DFT results

We ran r2SCAN+rVV10 on CoC2N2S2 (C2/m, monoclinic) and found that its net magnetic moment is 0.14 μB per atom. When the Mg3Ru2(001) surface (P4_132, cubic) (3.5 Å thick) is calculated with DFT-PBE, the work function is 3.85 eV. When the (001) surface of CaBi2 (Cmcm) (4.5 Å film) is calculated with DFT-r2SCAN, the work function is 3.98 eV. We ran DFT-PBEsol on β-NaS (P6_3/mmc, hexagonal) and found that its theoretical smallest direct gap is 1.175 eV. We ran DFT-PBE on the ZnPt(001) surface (P2_13, cubic) (4.9 Å thick) and found that its theoretical band gap is 0.00 eV. We ran PBE+D3(BJ) on a 2D slab of ZnTiSb2 (R3m, rhombohedral) (number of layers: 2) (remark: doubtful) and found that its ionization potential is 4.38 eV. We ran HSE06@PBE on InGaSe2 (P3m1) and found that its theoretical smallest direct gap is 0.991 eV. When Hf-site vanadium in rock-salt HfN (1 out of 16) is calculated with DFT (LDA), the density of states within about 0.4 eV of the Fermi level is 0.300 states/eV per atom.